## SiC (space group F$\bar{4}$3m, No. 216), V substituting for Si at the Si core of a 90° Shockley partial, Burgers vector 1/6⟨112⟩, line along ⟨110⟩, glide plane (111), core structure: glide set, with the double-period reconstruction, one defect per 12.3 Å of line
HSE06 on r2SCAN geometries results
remark: the same calculation in r2SCAN missed its lab check in Si
defect–dislocation interaction energy at E$_{F}$ = E$_{g}$/2 above the VBM, attraction counted as positive, charge 0 at the core and +1 in bulk: 0.77 eV
binding energy to the dislocation in charge state +1 (positive = attractive): 0.61 eV
binding energy to the dislocation in charge state 0 (positive = attractive): 0.82 eV

## GaAs (space group F$\bar{4}$3m, No. 216), Te_As at the perfect screw dislocation, Burgers vector 1/2⟨110⟩, line along ⟨110⟩, core structure: glide set, reconstructed with a double period, one defect per 16.0 Å of line
DFT (r2SCAN) results
remark: this method missed its lab check in Si
defect–dislocation interaction energy, attraction counted as positive, Fermi energy 0.14 eV above the valence band edge: 0.35 eV
defect–dislocation interaction energy, attraction counted as positive, Fermi energy 0.79 eV above the valence band edge: 0.72 eV

## BAs (space group F$\bar{4}$3m, No. 216), Ge substituting for As at the As core of a 30° Shockley partial, Burgers vector 1/6⟨112⟩, line along ⟨110⟩, glide plane (111), core structure: glide set, with its core atoms paired along the line, one defect per 13.5 Å of line
HSE06 on r2SCAN geometries results
remark: the same calculation in r2SCAN missed its lab check in Si; includes the potential of a charged line, which depends on the cell
binding energy to the dislocation in charge state -1 (positive = attractive): 0.81 eV

## InP (space group F$\bar{4}$3m, No. 216), Ni substituting for In at the P core of the full 60° dislocation, Burgers vector 1/2⟨110⟩, line along ⟨110⟩, glide plane (111), core structure: glide set, with a 5/7 ring and a single period, one defect per 16.7 Å of line
dielectric-dependent r2SCAN hybrid on r2SCAN geometries results
remark: the same calculation in r2SCAN missed its lab check in Si; includes the potential of a charged line, which depends on the cell
E$_{bind}$ to the dislocation, positive when bound, E$_{F}$ at 63% of E$_{g}$ from the valence band maximum, q$_{core}$ = +1 and q$_{bulk}$ = -1: 0.70 eV

## Si (space group Fd-3m), interstitial Ge at the 30° Shockley partial, Burgers vector 1/6⟨112⟩, line along ⟨110⟩, glide plane (111), core structure: glide set, with its core atoms paired along the line, one defect per 15.4 Å of line
HSE06 on r2SCAN geometries results
remark: the same calculation in r2SCAN missed its lab check
defect–dislocation interaction energy at E$_{F}$ = E$_{g}$/2 above the VBM, attraction counted as positive, charge 0 at the core and +2 in bulk: 1.65 eV
binding energy to the dislocation in charge state 0 (positive = attractive): 1.75 eV

## GaP (space group F$\bar{4}$3m, No. 216), Ni substituting for Ga at the P core of the full 60° dislocation, Burgers vector 1/2⟨110⟩, line along ⟨110⟩, glide plane (111), core structure: glide set, with a 5/7 ring and a single period, one defect per 15.4 Å of line
DFT (r2SCAN) results
remark: this method missed its lab check in Si
binding energy to the dislocation in charge state 0 (positive = attractive): 0.99 eV

## Ge (space group Fd-3m), Ga on Ge's site at the 90° Shockley partial, Burgers vector 1/6⟨112⟩, line along ⟨110⟩, glide plane (111), core structure: glide set, with the single-period reconstruction, one defect per 16.1 Å of line
HSE06 on r2SCAN geometries results
remark: the same calculation in r2SCAN missed its lab check in Si; an electronic state is unsure
defect–dislocation interaction energy, attraction counted as positive, Fermi energy 0.04 eV above the valence band edge: 0.25 eV
defect–dislocation interaction energy, attraction counted as positive, Fermi energy 0.61 eV above the valence band edge: 0.25 eV